Calculated properties

With PBEsol, we obtain for Hf substituting for Ti in TiTaC2 (Pmmn) (1 in 8) a substitution energy E_sub of 0.1 eV.

Calculations on NiPt₂Co₄(100) (C2/m) (film thickness 12.7 Å) with MACE-MPA-0 (machine-learned potential) yield a surface energy σ of 2.1 J/m².

Calculations on rock-salt tantalum carbide(110) (film thickness 11.0 Å) with PBEsol yield a mean distance to the closest neighbouring atom of 2.174 Å, a film thickness (nucleus to nucleus) of 9.473 Å and a shortest nearest-neighbor distance of 2.091 Å.

Calculations on NbCrC₂(11-20) (P-6m2) (film thickness 7.3 Å) with r2SCAN (remark: doubtful) yield an electron work function of 3.8 eV.

With SCAN, we obtain for BP (P63/mmc) (remark: doubtful: the gap is so narrow that the bands may be inverted) an electron band mass of 0.07 m₀. In the lab, BP (zincblende, F-43m) shows an electron mass of 0.67 m_e (300 K).

With PET-OMat-S (machine-learned potential), we obtain for Al₅Ag (P2/m) (remark: without LO-TO splitting) a maximum zone-center phonon frequency (no LO-TO splitting) of 301 cm-1.

With PBE, we obtain for TaSiC₂(11-20) (R3m) (film thickness 8.0 Å) a surface energy σ of 1.8 J/m².

Calculations on a vanadium substitutional on tungsten (site 1 of 2) in ordered Sr₀.₅Ca₀.₅WO₄ (I-4) (substituted fraction x = 1/4) with revTPSS yield a total spin magnetic moment of the cell of 1 μ_B and a largest atomic spin magnetic moment of 0.199 μ_B.

With PBE0+D3(BJ)-ATM, we obtain for ordered ZnSe₀.₅S₀.₅(11-20) (P3m1) (film thickness 7.8 Å) a calculated direct band gap of 4.145 eV.

Calculations on CoFe₂Mn(11-20) (P3m1) (film thickness 4.9 Å) with MEAM (force field) (remark: doubtful: the cells may differ in a second way, such as a distortion that only some of them made, so their differences needn't come from the stated change) yield a surface energy σ of 2.1 J/m².

Calculations on AlIn₂AsSb₂ (F222) with r²SCAN+D3(BJ) yield a N(E) within ~0.4 eV of E_F of 0.361 states/eV per atom.

Calculations on a phosphorus substitutional on sulfur (next to 3 Zr) in VZrS₄ (P-6m2) ((0001)-oriented, in-plane biaxial strain of +1%, 1 of 16 sites doped) with MACE-MPA-0 (machine-learned potential) (remark: doubtful: it includes the strain energy of another functional's geometry) yield a substitution energy E_sub of 2.1 eV.

Calculations on neutral interstitial selenium in 1T-titanium diselenide (27-site supercell) with PBE+D3(BJ) yield a N(E) within ~0.4 eV of E_F of 0.416 states/eV per atom.

With LDA, we obtain for a magnesium substitutional on antimony in AsSbSe₃ (Pnma) (substituted fraction x = 1/8) (remark: doubtful: it includes the strain energy of another functional's geometry) a substitution energy E_sub of -1.4 eV.

Calculations on L10 FeNi(110) (P4/mmm) (film thickness 7.0 Å) with PBE (remark: doubtful: it includes the strain energy of another functional's geometry) yield a surface energy σ of 2.4 J/m².

Calculations on CuAl2SiN4 (P-6m2) with PET-MAD-S 1.6 (machine-learned potential) (remark: without LO-TO splitting) yield a maximum zone-center phonon frequency (no LO-TO splitting) of 720 cm-1.

Calculations on the (100) surface of HfO2 (P42/nmc) (10.8 Å film) with PBE yield an ionization potential (IP) of 5.9 eV.

With PBE, we obtain for a phosphorus substitutional on oxygen (site 2 of 4) in ordered LuTa₀.₅Nb₀.₅O₄ (P2) (substituted fraction x = 1/16) (remark: doubtful) a substitution energy E_sub of 6.9 eV.

Calculations on the (11-20) surface of delafossite CuInO2 (R-3m) (10.1 Å film) with PBE+D3(BJ)+U (remark: doubtful: it includes the strain energy of another functional's geometry) yield a surface energy σ of 1.1 J/m².

With MACE-MPA-0+D3(BJ) (machine-learned potential), we obtain for gadolinium orthogallate (R3c) a cell volume per atom of 11 A^3/atom.

With SCC-DFTB (tight binding), we obtain for 4H-silver (P6₃/mmc) a N(E) within ~0.2 eV of E_F of 0.345 states/eV per atom and an average v_F of 11.38 10⁵ m/s.

Calculations on a neutral interstitial hydrogen atom in CuPt-ordered InP₀.₅As₀.₅ (R3m) (28-atom supercell, referenced to the pure elements) with PBE+D3 (remark: doubtful: it includes the strain energy of another functional's geometry) yield a defect formation energy of 1.3 eV.

With PBE, we obtain for a neutral lithium monovacancy in ordered LiCl₀.₅Br₀.₅ (R-3m) (28-atom supercell, referenced to the pure elements) a defect formation energy of 3.9 eV.

Calculations on ordered ZnS₀.₈Se₀.₂(100) (Imm2) (film thickness 5.7 Å) with PET-MAD-S 1.6 (machine-learned potential) yield a surface energy σ of 0.6 J/m².